First-principles data

r2SCAN meta-GGA gives Y2NiPtC (P4/mmm) a number of electrons in occupied 2p states per C atom of 3.5 and a barycentre of the filled part of the C 2p band referenced to the Fermi energy of -3.41 eV.
r2SCAN+rVV10 predicts that C₁₆H₁₀Cl₄O₆Zn (P1̄) has a number of electrons in occupied 2p states per O atom of 4.6, a band center ε_2p − E_VBM of occupied O states of -5.06 eV, a number of electrons in occupied 3p states per Cl atom of 5.0 and a band center ε_3p − E_VBM of occupied Cl states of -3.38 eV.
r2SCAN+rVV10 gives SrCe₂PuAs₄ (P2/m) a number of electrons in occupied 5d states per Ce atom of 2.1, a number of electrons in occupied 4f states per Ce atom of 1.0, a barycentre of the filled part of the Ce 4f band referenced to the Fermi energy of -0.59 eV, a number of electrons in occupied 6d states per Pu atom of 2.2, a number of electrons in occupied 5f states per Pu atom of 5.3 and a barycentre of the filled part of the Pu 5f band referenced to the Fermi energy of -0.98 eV.
r2SCAN meta-GGA predicts that Sr2LuBiO6 (P21/c) has a number of electrons in occupied 5d states per Lu atom of 1.3, a band center ε_5d − E_VBM of occupied Lu states of -2.25 eV, a number of electrons in occupied 4f states per Lu atom of 14, a band center ε_4f − E_VBM of occupied Lu states of -1.42 eV, a number of electrons in occupied 6s states per Bi atom of 1.0 and a band center ε_6s − E_VBM of occupied Bi states of -8.39 eV.
r2SCAN+rVV10 predicts that La₇GeBi₂N₂ (I4/mmm) has a number of electrons in occupied 4p states per Ge atom of 2.9, a barycentre of the filled part of the Ge 4p band referenced to the Fermi energy of -1.95 eV, a number of electrons in occupied 6s states per Bi atom of 1.6, a barycentre of the filled part of the Bi 6s band referenced to the Fermi energy of -10.99 eV, a number of electrons in occupied 6p states per Bi atom of 3.7 and a barycentre of the filled part of the Bi 6p band referenced to the Fermi energy of -2.54 eV.
r2SCAN meta-GGA predicts that La₂Ir₂Cu (Immm) has a number of electrons in occupied 3d states per Cu atom of 9.7 and a barycentre of the filled part of the Cu 3d band referenced to the Fermi energy of -2.97 eV.
r2SCAN+rVV10 predicts that ScInO₂Cl₂ (Pmm2) has a number of electrons in occupied 3d states per Sc atom of 1.2, a band center ε_3d − E_VBM of occupied Sc states of -2.17 eV, a number of electrons in occupied 5s states per In atom of 0.6, a band center ε_5s − E_VBM of occupied In states of -4.84 eV, a number of electrons in occupied 5p states per In atom of 0.7 and a band center ε_5p − E_VBM of occupied In states of -2.91 eV.
r2SCAN+rVV10 predicts that Pd₂PtBi₄ (C2/m) has a number of electrons in occupied 6p states per Bi atom of 3.1 and a barycentre of the filled part of the Bi 6p band referenced to the Fermi energy of -3.22 eV.
r2SCAN+U predicts that BaLa₇Mn₈O₂₄ (Pm3̄m) has a number of electrons in occupied 5p states per Ba atom of 5.9, a barycentre of the filled part of the Ba 5p band referenced to the Fermi energy of -12.59 eV, a number of electrons in occupied 5d states per La atom of 1.1, a barycentre of the filled part of the La 5d band referenced to the Fermi energy of -4.73 eV, a number of electrons in occupied 4f states per La atom of 0.2 and a barycentre of the filled part of the La 4f band referenced to the Fermi energy of -3.74 eV.
r2SCAN meta-GGA predicts that La2CuN2F2 (I4/mmm) has a number of electrons in occupied 2p states per N atom of 4.1, a barycentre of the filled part of the N 2p band referenced to the Fermi energy of -2.95 eV, a number of electrons in occupied 2p states per F atom of 5.5 and a barycentre of the filled part of the F 2p band referenced to the Fermi energy of -7.01 eV.
r2SCAN meta-GGA predicts that Ti₆ZnAl₅ (Cmmm) has a number of electrons in occupied 3d states per Ti atom of 3.0, a barycentre of the filled part of the Ti 3d band referenced to the Fermi energy of -1.48 eV, a number of electrons in occupied 3d states per Zn atom of 9.9, a barycentre of the filled part of the Zn 3d band referenced to the Fermi energy of -7.32 eV, a number of electrons in occupied 3p states per Al atom of 2.5 and a barycentre of the filled part of the Al 3p band referenced to the Fermi energy of -3.04 eV.
r2SCAN meta-GGA predicts that Sc₆ZnGa₃ (P2₁/m) has a number of electrons in occupied 4p states per Ga atom of 2.6 and a barycentre of the filled part of the Ga 4p band referenced to the Fermi energy of -2.19 eV.
r2SCAN meta-GGA gives Pt₄Zn₄Ga₃ (Immm) a number of electrons in occupied 5d states per Pt atom of 9.1, a barycentre of the filled part of the Pt 5d band referenced to the Fermi energy of -4.14 eV, a number of electrons in occupied 3d states per Zn atom of 10, a barycentre of the filled part of the Zn 3d band referenced to the Fermi energy of -7.67 eV, a number of electrons in occupied 4s states per Ga atom of 1.1 and a barycentre of the filled part of the Ga 4s band referenced to the Fermi energy of -7.71 eV.
r2SCAN+U predicts that MgCoSnO₄ (Imma) has a number of electrons in occupied 2p states per O atom of 5.2 and a band center ε_2p − E_VBM of occupied O states of -3.35 eV.
r2SCAN+rVV10 predicts that Na₂ZrI₆ (R3̄) has a number of electrons in occupied 4d states per Zr atom of 2.6, a number of electrons in occupied 5p states per I atom of 5.4 and a band center ε_5p − E_VBM of occupied I states of -1.49 eV.
r2SCAN+rVV10 gives BPSe4 (I222) a number of electrons in occupied 2p states per B atom of 2.3, a number of electrons in occupied 3p states per P atom of 2.9, a number of electrons in occupied 4p states per Se atom of 4.2 and a band center ε_4p − E_VBM of occupied Se states of -2.84 eV.
r2SCAN meta-GGA predicts that LaY2Rh2 (Cmcm) has a number of electrons in occupied 5d states per La atom of 2.2, a barycentre of the filled part of the La 5d band referenced to the Fermi energy of -2.28 eV, a number of electrons in occupied 4f states per La atom of 0.2, a barycentre of the filled part of the La 4f band referenced to the Fermi energy of -2.21 eV, a number of electrons in occupied 4d states per Y atom of 1.8 and a barycentre of the filled part of the Y 4d band referenced to the Fermi energy of -2.09 eV.
r2SCAN meta-GGA gives KNaO (P4/nmm) a number of electrons in occupied 3p states per K atom of 6.0, a band center ε_3p − E_VBM of occupied K states of -13.52 eV, a number of electrons in occupied 2p states per O atom of 5.4 and a band center ε_2p − E_VBM of occupied O states of -0.46 eV.
r2SCAN meta-GGA predicts that Ag₂UO₂F₄ (C2/m) has a number of electrons in occupied 4d states per Ag atom of 9.9, a band center ε_4d − E_VBM of occupied Ag states of -0.79 eV, a number of electrons in occupied 6d states per U atom of 1.5, a band center ε_6d − E_VBM of occupied U states of -4.36 eV, a number of electrons in occupied 5f states per U atom of 2.5 and a band center ε_5f − E_VBM of occupied U states of -2.60 eV.
r2SCAN meta-GGA gives Ce3Pm4YN8 (R-3m) a number of electrons in occupied 5d states per Ce atom of 1.7, a barycentre of the filled part of the Ce 5d band referenced to the Fermi energy of -2.98 eV, a number of electrons in occupied 4f states per Ce atom of 1.0, a barycentre of the filled part of the Ce 4f band referenced to the Fermi energy of -1.16 eV, a number of electrons in occupied 5d states per Pm atom of 1.5 and a barycentre of the filled part of the Pm 5d band referenced to the Fermi energy of -2.79 eV.
r2SCAN meta-GGA gives Sc2CoNiGa4 (Amm2) a number of electrons in occupied 3d states per Sc atom of 1.8, a barycentre of the filled part of the Sc 3d band referenced to the Fermi energy of -1.98 eV, a number of electrons in occupied 3d states per Co atom of 8.0, a barycentre of the filled part of the Co 3d band referenced to the Fermi energy of -1.37 eV, a number of electrons in occupied 3d states per Ni atom of 8.9 and a barycentre of the filled part of the Ni 3d band referenced to the Fermi energy of -2.09 eV.
r2SCAN+rVV10 gives LaIrSb (I4₁md) a number of electrons in occupied 5s states per Sb atom of 1.5, a barycentre of the filled part of the Sb 5s band referenced to the Fermi energy of -9.95 eV, a number of electrons in occupied 5p states per Sb atom of 3.5 and a barycentre of the filled part of the Sb 5p band referenced to the Fermi energy of -3.30 eV.
r2SCAN+U+rVV10 predicts that CaMnSnBr₆ (P3̄1c) has a number of electrons in occupied 3d states per Mn atom of 5.2, a band center ε_3d − E_VBM of occupied Mn states of -3.58 eV, a number of electrons in occupied 5s states per Sn atom of 2.0, a band center ε_5s − E_VBM of occupied Sn states of -4.96 eV, a number of electrons in occupied 5p states per Sn atom of 1.4 and a number of electrons in occupied 4p states per Br atom of 5.6.
r2SCAN meta-GGA gives YCuAs₂ (I4/mmm) a number of electrons in occupied 4d states per Y atom of 2.1, a number of electrons in occupied 3d states per Cu atom of 9.7, a barycentre of the filled part of the Cu 3d band referenced to the Fermi energy of -3.03 eV, a number of electrons in occupied 4s states per As atom of 1.6, a barycentre of the filled part of the As 4s band referenced to the Fermi energy of -11.10 eV and a number of electrons in occupied 4p states per As atom of 3.8.